Computed values

Within B3LYP-D4/C-PCM with 12 explicit outer waters, aqueous [WO(H2PO4)2(OH)2(H2O)] (octahedral, singlet, ligand bound by 2 phosphoryl O, protonated at phosphoryl O ×4; ligand, in any protonation state: phosphate) is found to have a mean W–O_phosphoryl distance of 2.021 angstrom, a mean W–O(oxido) bond length of 1.720 angstrom, an average W–O(hydroxide) bond length of 1.856 angstrom, an average W–O_w bond distance of 2.270 angstrom, a number of hydrogen bonds donated to outer-sphere water molecules of 6 and a number of H-bonds accepted by the solute from the outer waters of 7.

[WO2(H2PO4)(OH)(H2O)2] in aqueous solution (octahedral, singlet, ligand bound by 1 phosphoryl O, protonated at phosphoryl O ×2; ligand, in any protonation state: phosphate) was studied in B3LYP-D4/C-PCM with 12 explicit outer waters, where its mean W–O_phosphoryl distance equals 2.003 angstrom, its mean W–O(oxido) bond length equals 1.744 angstrom, its average W–O(hydroxide) bond length equals 1.897 angstrom, its average W–O_w bond distance equals 2.274 angstrom, its number of hydrogen bonds donated to outer-sphere water molecules equals 6 and its number of H-bonds accepted by the solute from the outer waters equals 6.